Relaxed structures from a DFT study of randomly placed Re atoms on Ta sites in Ta (Im-3m); 12.0 per 100 lattice sites

They can include metastable forms, forms that only their symmetry keeps from distorting, and reference structures, such as a clean host or a free molecule. Many lattices were held, and may come from another functional. Learned potentials proposed many of the starting structures, and made any amorphous part.

A periodic cell (24 Re and 176 Ta atoms), relaxed in PBEsol with the lattice free:
200
Lattice="-3.241 -6.4814 -12.9541 3.25 -12.9838 6.4852 -14.605 -1.6188 4.862" pbc="T T T"
Ta -4.836 -8.115 -11.321
Ta -6.493 -9.758 -9.716
Ta -3.203 -9.725 -9.695
Ta -6.483 -6.489 -9.722
Ta -3.176 -6.493 -9.733
Re -1.599 -14.591 -8.086
Ta -8.171 -11.368 -8.1
Ta -1.563 -11.384 -8.063
Ta -4.831 -11.343 -8.101
Ta -8.146 -8.152 -8.064
Ta -11.338 -8.134 -8.067
Ta -4.868 -8.111 -8.098
Ta -14.653 -8.046 -8.098
Ta -4.84 -4.872 -8.1
Ta -6.45 -16.189 -6.512
Ta -3.212 -16.172 -6.535
Re -12.977 -12.997 -6.456
Ta -9.741 -12.986 -6.454
Ta -6.468 -13.014 -6.5
Ta -3.226 -13.022 -6.524
Ta -16.224 -9.758 -6.505
Ta -6.463 -9.75 -6.476
Ta -13.015 -9.712 -6.484
Re -9.759 -9.748 -6.48
Ta -3.174 -9.706 -6.502
Ta -12.969 -6.473 -6.475
Ta -9.752 -6.457 -6.477
Ta -6.489 -6.485 -6.462
Ta -3.201 -6.523 -6.524
Ta -8.186 -17.811 -4.89
Ta -4.851 -17.833 -4.877
Ta -1.609 -17.837 -4.861
Ta -8.18 -14.652 -4.868
Ta -14.604 -14.606 -4.869
Ta -11.365 -14.629 -4.879
Ta -4.841 -14.599 -4.859
Ta -11.392 -11.371 -4.901
Ta -4.835 -11.351 -4.871
Ta -1.543 -11.381 -4.857
Ta -8.151 -11.346 -4.895
Ta -14.66 -8.107 -4.866
Ta -11.361 -8.142 -4.869
Ta -8.15 -8.145 -4.893
Ta -1.544 -14.546 -4.848
Ta -14.599 -11.359 -4.847
Ta -4.815 -8.085 -4.833
Ta -1.601 -8.048 -4.84
Ta -4.811 -4.884 -4.823
Ta -1.602 -4.905 -4.843
Ta -8.139 -4.82 -4.827
Ta 0.044 -16.27 -3.272
Ta -6.475 -16.223 -3.261
Ta -6.501 -12.979 -3.258
Ta -9.723 -19.467 -3.214
Ta -6.499 -19.455 -3.229
Ta -13.012 -16.172 -3.208
Re -9.764 -16.223 -3.243
Ta -3.205 -16.204 -3.24
Ta -13.014 -12.992 -3.177
Ta -9.772 -12.956 -3.241
Ta -3.238 -12.98 -3.249
Re 0.015 -12.959 -3.237
Ta -3.208 -9.752 -3.244
Re -16.202 -9.725 -3.229
Ta -13.005 -9.707 -3.221
Ta -9.759 -9.74 -3.213
Ta -6.488 -9.726 -3.241
Ta -16.189 -6.498 -3.188
Ta -13.018 -6.514 -3.201
Ta -9.758 -6.515 -3.235
Ta -6.51 -6.489 -3.246
Re -3.22 -6.477 -3.245
Ta -6.459 -3.257 -3.228
Ta -3.2 -3.185 -3.215
Ta -8.157 -17.802 -1.654
Ta -8.153 -14.626 -1.664
Ta -14.581 -17.86 -1.629
Ta -11.396 -17.852 -1.642
Ta -4.848 -17.838 -1.61
Re -14.601 -14.598 -1.623
Ta -11.335 -14.624 -1.64
Ta -4.857 -14.599 -1.612
Ta -1.545 -14.552 -1.614
Ta -8.128 -11.361 -1.614
Ta -4.852 -11.351 -1.621
Ta -1.549 -11.383 -1.623
Ta -14.59 -11.283 -1.593
Ta -11.407 -11.327 -1.57
Re -14.601 -8.101 -1.603
Ta -11.399 -8.138 -1.566
Ta -8.11 -8.112 -1.608
Ta -4.812 -8.061 -1.612
Ta -1.663 -8.067 -1.627
Ta -4.814 -4.9 -1.612
Ta -1.657 -4.922 -1.617
Ta -14.609 -4.838 -1.605
Ta -11.349 -4.833 -1.625
Ta -8.145 -4.825 -1.641
Re -1.608 -1.622 -1.625
Re -12.972 -19.458 0.005
Ta -13.018 -16.163 0.002
Ta -9.753 -16.229 0.029
Ta -6.489 -16.205 -0.014
Ta -3.217 -16.21 0.023
Ta 0.021 -16.238 0.018
Ta -13.013 -13.009 0.031
Ta -9.752 -12.978 0.018
Ta -6.492 -12.982 0.006
Ta -3.252 -12.98 -0.007
Re 0.007 -12.957 0.014
Ta -3.236 -9.756 0.013
Re -12.985 -9.721 0.012
Ta -9.724 -9.721 0.037
Ta -6.477 -9.723 0.015
Ta 0.02 -9.688 -0.036
Ta -13.003 -6.488 -0.002
Ta -9.745 -6.503 -0.006
Ta -6.515 -6.484 -0.01
Re -3.243 -6.483 0.015
Ta 0.05 -6.519 -0.027
Ta -6.499 -3.245 -0.007
Ta -3.225 -3.202 -0.032
Ta -0.022 -3.236 -0.028
Ta -9.734 -3.266 0.051
Ta -11.395 -17.876 1.601
Ta -11.346 -14.588 1.631
Ta 1.616 -14.556 1.581
Ta -1.606 -14.543 1.626
Ta -1.598 -11.39 1.617
Ta -14.548 -11.282 1.63
Ta -11.414 -11.307 1.633
Ta -14.537 -8.138 1.63
Ta -4.862 -8.059 1.632
Ta -1.629 -8.093 1.568
Ta -4.868 -4.923 1.62
Ta -1.636 -4.901 1.59
Ta -14.631 -4.829 1.648
Ta -8.149 -1.586 1.59
Ta -4.866 -1.625 1.613
Ta -8.102 -17.813 1.671
Ta -8.085 -14.619 1.673
Ta -4.855 -14.593 1.689
Ta -8.117 -11.351 1.65
Ta -4.824 -11.37 1.666
Ta -11.369 -8.135 1.672
Ta -8.116 -8.072 1.698
Ta -11.331 -4.91 1.661
Ta -8.108 -4.922 1.684
Ta -13.02 -16.166 3.231
Ta -6.503 -12.954 3.245
Re -3.237 -12.966 3.247
Re -12.969 -9.736 3.248
Ta -6.484 -9.744 3.237
Ta -12.998 -6.48 3.245
Ta -12.933 -3.257 3.238
Ta -6.512 -3.24 3.215
Ta -9.763 -16.21 3.27
Re -6.485 -16.208 3.263
Ta -12.987 -12.988 3.272
Ta 0.057 -12.988 3.283
Ta -9.769 -12.944 3.281
Ta -9.744 -9.781 3.299
Ta -3.217 -9.685 3.265
Ta -0.002 -9.705 3.26
Ta 0.018 -6.552 3.276
Re -9.735 -6.515 3.26
Re -6.49 -6.5 3.258
Ta -3.193 -6.521 3.298
Ta -9.732 -3.233 3.26
Ta -1.666 -14.575 4.832
Ta -1.65 -11.396 4.822
Ta -11.325 -8.095 4.836
Re -1.621 -8.121 4.844
Ta -11.337 -14.596 4.88
Ta -8.052 -14.585 4.894
Ta -4.892 -14.567 4.853
Ta -8.061 -11.353 4.931
Ta -4.878 -11.373 4.89
Re -11.361 -11.346 4.874
Ta 1.622 -11.345 4.855
Ta -8.129 -8.089 4.887
Ta -4.949 -8.127 4.873
Ta -11.303 -4.933 4.875
Ta -8.121 -4.931 4.872
Ta -12.978 -12.958 6.438
Ta -9.719 -16.195 6.51
Re -6.503 -12.973 6.496
Ta -3.238 -12.976 6.499
Ta 0.046 -12.997 6.459
Ta -9.779 -12.942 6.456
Ta -12.949 -9.767 6.458
Ta -9.786 -9.788 6.469
Re -6.515 -9.739 6.48
Ta -12.99 -6.514 6.489
Ta -8.118 -14.523 8.112
Ta -8.101 -11.351 8.115
Ta -11.349 -14.581 8.158
Ta -11.373 -11.353 8.169
Re -9.732 -12.957 9.717
Ta -11.33 -14.582 11.317

A periodic cell (24 Re and 176 Ta atoms), relaxed in PBEsol with the lattice free:
200
Lattice="0.002 -6.4667 -12.9737 -12.9788 -6.4808 3.2525 -6.4921 12.9683 -6.5033" pbc="T T T"
Ta -6.509 6.492 -19.458
Re -8.128 4.906 -17.845
Ta -9.713 3.31 -16.289
Ta -6.555 3.307 -16.256
Ta -6.526 6.48 -16.281
Ta -6.511 0.053 -16.227
Ta -12.944 3.267 -16.236
Ta -8.093 -1.637 -14.655
Ta -17.801 -1.614 -14.571
Ta -14.612 -1.625 -14.577
Ta -11.358 -1.595 -14.586
Ta -4.906 -1.638 -14.635
Ta -17.818 1.683 -14.636
Ta -14.612 1.664 -14.645
Ta -11.326 1.663 -14.587
Ta -8.148 1.682 -14.585
Ta -4.843 1.675 -14.628
Ta -11.328 4.852 -14.589
Ta -4.877 4.882 -14.604
Ta -8.123 4.894 -14.541
Re -16.233 -3.218 -12.961
Ta -12.938 -3.234 -12.965
Ta -9.71 -3.242 -13.01
Ta -6.515 -3.212 -12.981
Ta -3.283 -3.237 -12.974
Ta -12.967 0.014 -12.97
Ta -9.718 -0.018 -12.968
Ta -6.496 0.009 -12.99
Ta -16.229 0.051 -12.976
Ta -6.477 3.234 -12.982
Ta -12.996 3.263 -12.993
Re -9.737 3.273 -12.981
Re -6.506 6.498 -12.995
Ta -9.796 6.565 -13.015
Ta -3.226 -6.47 -12.947
Ta -3.235 0.042 -12.945
Ta -16.227 3.27 -12.946
Ta -8.128 -8.095 -11.387
Ta -4.928 -8.025 -11.381
Ta -14.621 -4.828 -11.392
Ta -8.095 -4.846 -11.352
Ta -4.941 -4.839 -11.359
Ta -14.623 -1.643 -11.395
Ta -1.634 -1.627 -11.371
Ta -11.33 1.656 -11.364
Ta -8.15 1.667 -11.369
Ta -14.574 4.883 -11.372
Ta -11.337 4.866 -11.399
Ta -8.146 4.888 -11.402
Ta -4.925 4.891 -11.389
Ta -8.114 8.093 -11.398
Ta -14.597 -8.077 -11.345
Ta -11.292 -8.119 -11.341
Ta -11.316 -4.833 -11.322
Ta -1.647 -4.811 -11.338
Ta -8.106 -1.657 -11.307
Ta -11.316 -1.646 -11.303
Ta -4.903 -1.642 -11.327
Ta -17.879 1.607 -11.322
Ta -14.588 1.627 -11.34
Ta -4.893 1.618 -11.344
Ta -6.503 9.72 -9.752
Ta -12.99 -9.698 -9.731
Re -9.716 -9.701 -9.736
Ta -9.714 -6.464 -9.742
Ta -12.994 -6.43 -9.697
Ta -6.463 -6.436 -9.69
Ta -3.265 -6.443 -9.723
Ta -16.183 -3.235 -9.66
Ta -13.034 -3.249 -9.676
Re -9.711 -3.233 -9.728
Re -6.465 -3.227 -9.718
Ta -3.271 -3.21 -9.668
Ta -16.181 -0.036 -9.708
Ta -12.985 -0.04 -9.702
Ta -9.714 0.025 -9.724
Ta -6.454 -0.015 -9.714
Ta -3.227 -0.02 -9.709
Ta -16.183 3.27 -9.704
Ta -12.967 3.282 -9.688
Ta -9.779 3.294 -9.667
Ta -6.508 3.256 -9.734
Ta -12.975 6.45 -9.681
Ta -9.789 6.477 -9.718
Ta -6.513 6.488 -9.72
Ta -8.093 -4.783 -8.153
Ta -17.88 1.596 -8.152
Ta -11.329 -8.093 -8.123
Ta -8.122 -8.095 -8.145
Re -14.594 -4.871 -8.092
Ta -1.599 -4.884 -8.084
Ta -11.295 -4.832 -8.119
Re -4.878 -4.824 -8.114
Ta -11.279 -1.669 -8.129
Re -14.592 -1.635 -8.105
Ta -8.064 -1.631 -8.126
Re -4.893 -1.611 -8.107
Re -1.639 -1.613 -8.12
Ta -14.579 1.616 -8.106
Ta -11.349 1.593 -8.093
Ta -8.088 1.591 -8.071
Ta -4.898 1.602 -8.087
Ta -17.869 4.866 -8.126
Re -14.58 4.886 -8.11
Re -11.351 4.885 -8.107
Ta -8.141 4.909 -8.081
Ta -4.863 4.867 -8.123
Ta -11.364 8.124 -8.107
Ta -8.155 8.1 -8.097
Ta -13.006 -9.674 -6.451
Ta -13.016 -6.453 -6.478
Ta -9.698 -6.451 -6.475
Ta -6.463 -6.416 -6.501
Ta -16.186 -3.257 -6.519
Ta -12.997 -3.258 -6.52
Ta -6.457 -3.199 -6.512
Ta -3.291 -3.204 -6.546
Ta -0.042 -3.184 -6.526
Ta -12.983 -0.061 -6.513
Ta -16.19 -0.036 -6.524
Ta -9.7 -0.042 -6.451
Re -6.49 -0.017 -6.491
Ta -3.254 -0.048 -6.539
Ta -3.262 3.226 -6.49
Ta -16.186 3.262 -6.536
Ta -12.949 3.302 -6.509
Ta -9.785 3.28 -6.485
Ta -6.514 3.26 -6.519
Ta -12.962 6.431 -6.515
Ta -16.173 6.464 -6.529
Re -9.765 6.494 -6.497
Ta -6.486 6.504 -6.488
Ta -9.725 9.793 -6.48
Ta -6.529 9.766 -6.468
Ta -9.663 -3.215 -6.447
Ta -11.325 -8.073 -4.856
Re -8.101 -1.62 -4.853
Ta -4.932 -1.612 -4.869
Ta -1.646 -1.614 -4.861
Ta -17.845 1.63 -4.878
Ta -14.575 1.603 -4.878
Ta -11.347 1.58 -4.879
Ta -8.091 1.63 -4.873
Ta -4.95 1.598 -4.891
Ta -1.628 1.611 -4.872
Ta -17.848 4.872 -4.887
Ta -14.602 4.865 -4.863
Re -11.349 4.878 -4.893
Ta -8.121 4.873 -4.883
Ta -11.333 8.105 -4.92
Ta -8.155 8.076 -4.908
Ta -14.619 8.151 -4.891
Ta -14.596 -4.841 -4.833
Ta -11.293 -4.825 -4.818
Ta -8.086 -4.804 -4.802
Ta -4.912 -4.802 -4.81
Ta -11.316 -1.672 -4.846
Ta -14.59 -1.628 -4.836
Ta -4.913 4.826 -4.844
Ta -4.847 8.143 -4.843
Ta -12.99 -6.484 -3.266
Ta -9.725 -0.059 -3.253
Ta -6.552 -0.042 -3.29
Ta -3.292 0.003 -3.253
Ta -16.218 3.24 -3.282
Re -6.524 3.222 -3.269
Ta -3.252 3.214 -3.251
Ta -12.951 3.259 -3.286
Ta -9.788 3.264 -3.305
Ta -16.213 6.478 -3.265
Ta -12.947 6.466 -3.297
Ta -9.769 6.468 -3.276
Ta -9.672 -6.497 -3.195
Ta -12.943 -3.219 -3.197
Re -9.716 -3.229 -3.231
Re -6.512 -3.228 -3.248
Ta -3.255 -3.231 -3.242
Ta -16.224 0.001 -3.238
Ta -12.937 -0.032 -3.217
Ta -3.255 6.455 -3.245
Ta -8.086 1.591 -1.654
Ta -11.277 -4.817 -1.611
Ta -8.107 -4.777 -1.624
Ta -8.112 -1.658 -1.618
Ta -14.609 -1.624 -1.61
Re -11.315 -1.632 -1.614
Ta -4.946 -1.606 -1.622
Ta -1.633 -1.607 -1.647
Ta -14.616 1.648 -1.609
Ta -11.347 1.621 -1.641
Ta -4.95 1.606 -1.634
Ta -1.626 1.624 -1.631
Ta -12.96 -6.456 0.002
Ta -6.478 -3.257 0.011
Ta -12.935 -3.204 -0.02
Re -9.719 -3.228 -0.019
Ta -12.943 -0.019 -0.018
Ta -9.77 -0.015 -0.039
Re -6.518 0.003 -0.007
Ta -11.291 -4.809 1.618

A periodic cell (24 Re and 176 Ta atoms), relaxed in PBEsol with the lattice free:
200
Lattice="-0.0043 -6.481 12.9816 0.0027 -12.9699 -6.4947 16.2266 -0.0005 -0.0057" pbc="T T T"
Ta 9.717 -12.926 -6.463
Ta 1.613 -11.398 -4.892
Ta 4.824 -11.376 -4.929
Re 8.114 -11.334 -4.906
Ta 11.409 -11.298 -4.919
Ta 14.627 -11.33 -4.917
Re 0.006 -12.955 -3.277
Ta 6.529 -12.939 -3.29
Ta 9.72 -12.926 -3.276
Ta 12.966 -12.941 -3.263
Ta 6.514 -9.755 -3.315
Ta 9.722 -9.752 -3.304
Ta 0.004 -9.695 -3.292
Ta 3.244 -9.738 -3.299
Ta 12.993 -9.724 -3.252
Ta 3.273 -12.967 -3.24
Ta 9.758 -6.507 -3.249
Ta 1.587 -11.374 -1.664
Ta 14.635 -11.36 -1.658
Ta 1.616 -8.106 -1.664
Ta 4.861 -8.111 -1.66
Ta 14.625 -8.1 -1.66
Ta 14.626 -4.858 -1.651
Ta 1.639 -4.842 -1.667
Ta 4.816 -4.828 -1.694
Ta 1.589 -14.552 -1.646
Ta 4.88 -14.589 -1.605
Ta 8.133 -14.591 -1.629
Ta 11.4 -14.595 -1.573
Ta 14.616 -14.575 -1.635
Ta 4.879 -11.36 -1.63
Ta 8.123 -11.353 -1.588
Ta 11.367 -11.34 -1.605
Ta 8.119 -8.119 -1.628
Ta 11.375 -8.112 -1.628
Ta 8.108 -4.872 -1.645
Ta 11.381 -4.872 -1.631
Ta 0.004 -16.199 -0.015
Ta 3.24 -16.21 0.032
Ta 6.52 -16.191 0.045
Re 12.983 -16.206 0.018
Ta 3.24 -12.98 0.02
Ta 9.737 -12.999 0.05
Ta 16.21 -12.968 0.033
Ta 12.997 -12.943 -0.006
Ta 3.236 -9.743 -0.008
Ta 6.495 -9.74 0.013
Ta 9.765 -9.728 0.039
Ta 16.197 -9.716 0.023
Ta 3.229 -6.485 -0.023
Ta 6.475 -6.481 -0.013
Ta 9.758 -6.486 0.018
Ta 13.037 -6.51 0.027
Ta 16.204 -6.513 0.021
Ta 0.027 -3.194 -0.046
Ta 3.197 -3.216 -0.041
Ta 6.47 -3.231 -0.032
Ta 9.748 -3.24 -0.008
Ta 13.004 -3.228 -0.011
Ta 9.749 -16.205 0.079
Ta 6.535 -13.017 0.059
Ta 13.024 -9.69 0.056
Ta 11.43 -14.584 1.644
Ta 14.581 -14.61 1.638
Ta 1.6 -11.356 1.624
Ta 1.628 -8.121 1.604
Ta 4.858 -8.121 1.637
Re 14.609 -8.101 1.649
Ta 1.609 -4.863 1.616
Ta 4.844 -4.864 1.617
Ta 8.119 -4.872 1.635
Ta 14.598 -4.86 1.646
Ta 1.624 -1.558 1.615
Ta 4.827 -1.589 1.574
Ta 8.115 -1.642 1.613
Ta 11.371 -1.604 1.614
Ta 14.652 -1.561 1.625
Ta 1.566 -14.615 1.676
Ta 4.88 -14.636 1.682
Re 8.13 -14.628 1.65
Ta 4.863 -11.37 1.659
Ta 11.395 -11.365 1.679
Ta 14.57 -11.391 1.676
Ta 8.134 -11.344 1.665
Ta 8.118 -8.101 1.653
Ta 11.397 -8.06 1.677
Ta 11.412 -4.884 1.674
Ta 9.726 -16.188 3.224
Ta 12.977 -16.211 3.234
Re 16.196 -16.201 3.241
Ta 9.695 -13.044 3.245
Ta 16.218 -6.542 3.248
Ta -0.003 -3.255 3.237
Ta 3.234 -3.237 3.249
Ta 6.485 -3.234 3.243
Ta 13.002 -3.196 3.23
Ta 3.193 -16.253 3.281
Re 6.5 -16.223 3.259
Ta 3.211 -12.959 3.276
Ta 6.537 -13.04 3.264
Re 12.988 -12.99 3.253
Ta 16.219 -12.951 3.303
Ta 6.493 -9.751 3.284
Ta 3.17 -9.748 3.313
Ta 9.792 -9.702 3.309
Ta 12.985 -9.657 3.262
Ta 16.216 -9.696 3.265
Ta 3.2 -6.531 3.292
Ta 6.48 -6.487 3.271
Ta 9.778 -6.497 3.31
Re 13.003 -6.465 3.274
Ta 9.758 -3.235 3.274
Ta 8.105 -17.843 4.786
Ta 14.595 -17.764 4.836
Re 8.12 -14.626 4.849
Re 14.606 -14.586 4.83
Ta 14.563 -11.346 4.83
Ta 4.853 -17.85 4.866
Re 1.605 -17.832 4.86
Ta 11.349 -17.802 4.859
Ta 1.613 -14.596 4.855
Ta 4.856 -14.627 4.854
Ta 11.396 -14.59 4.862
Re 1.601 -11.373 4.88
Ta 4.845 -11.408 4.905
Ta 8.167 -11.387 4.898
Ta 11.371 -11.427 4.861
Re 1.596 -8.123 4.883
Ta 4.868 -8.13 4.894
Ta 8.11 -8.095 4.899
Re 11.367 -8.069 4.896
Ta 14.563 -8.054 4.866
Ta 4.857 -4.871 4.898
Ta 8.137 -4.852 4.912
Ta 1.599 -4.841 4.872
Ta 11.423 -4.818 4.888
Ta 14.553 -4.846 4.874
Ta 0.01 -16.205 6.412
Ta 3.215 -16.248 6.434
Ta 9.679 -16.217 6.443
Re 12.992 -16.197 6.444
Ta 0.003 -12.955 6.43
Ta 6.527 -13.03 6.433
Re 9.764 -13 6.447
Ta 13.03 -12.992 6.439
Ta 12.958 -9.686 6.448
Ta 6.517 -19.42 6.492
Ta 6.529 -16.223 6.468
Re 3.215 -12.961 6.466
Ta 3.155 -9.763 6.47
Ta 6.481 -9.754 6.504
Ta 0.038 -9.745 6.463
Ta 9.781 -9.678 6.468
Ta 0 -6.5 6.475
Ta 3.194 -6.526 6.493
Ta 6.481 -6.487 6.528
Ta 9.801 -6.452 6.511
Ta 12.929 -6.458 6.519
Ta 1.643 -14.577 8.029
Ta 4.844 -14.575 8.037
Ta 11.372 -14.598 8.018
Ta 14.582 -14.619 8.036
Ta 11.347 -11.388 8.044
Ta 8.152 -14.552 8.06
Ta 4.814 -11.373 8.077
Ta 8.167 -11.382 8.056
Re 1.624 -11.35 8.079
Ta 14.591 -11.341 8.061
Ta 8.136 -8.081 8.148
Ta 14.603 -8.084 8.102
Ta 1.577 -4.841 8.135
Re 11.36 -4.832 8.118
Ta 14.613 -4.788 8.113
Ta 4.806 -8.16 8.156
Ta 1.625 -8.136 8.15
Ta 11.331 -8.062 8.155
Ta 4.862 -4.856 8.166
Ta 8.095 -4.874 8.178
Ta 0.028 -12.924 9.642
Ta 6.48 -12.974 9.688
Ta 12.995 -12.977 9.696
Ta 3.203 -12.948 9.667
Ta 0.025 -9.72 9.71
Re 3.206 -9.726 9.702
Ta 6.496 -9.738 9.712
Ta 9.744 -9.745 9.72
Ta 12.963 -9.712 9.708
Re 9.73 -6.445 9.734
Ta 12.967 -6.419 9.71
Ta 0.033 -6.481 9.77
Ta 3.167 -6.484 9.787
Ta 6.437 -6.515 9.75
Ta 8.129 -8.074 11.327
Ta 11.318 -8.051 11.327
Ta 14.592 -8.086 11.331
Re 1.624 -8.095 11.359
Ta 4.804 -8.101 11.357
Ta 0.035 -6.459 12.895
Re 3.219 -6.484 12.955
Ta 12.976 -6.471 12.958
